1. BH3/TiN(100) adsorption system with a bare substrate, molecular adsorption, coverage 0.86 nm⁻²: RPBE shortest bond from adsorbate B to surface N 1.56 Å